DFT results

- Ni5GeAs2, (001) film, about 11 Å thick (on the ordered crystal's own axes), with Bi for the outermost As: HSE12s+SOC calculated band gap 0.00 eV
- Au<sub>2</sub>In (space group Cmc2<sub>1</sub>): HSE06 calculated band gap 0.00 eV
- Pb<sub>2</sub>TiNbO<sub>6</sub> (space group P4/mmm): rMS-RPBEl calculated band gap 0.00 eV
- CuSnSb (space group P3m1): HISS calculated band gap 0.00 eV
- Ca2Pd6Ga (space group C2/m), (001) surface, 5.9 Å film: r2SCAN+D3(BJ)-ATM calculated band gap 0.00 eV
- Y<sub>4</sub>SeS<sub>7</sub> (space group P1): r²SCAN calculated band gap 2.13 eV
- Au4In4TeSe7 (space group Pm): r²SCAN calculated band gap 1.65 eV
- CsKI2O6 (space group Pm): GW (G0W0 from HSE06) calculated band gap 5.11 eV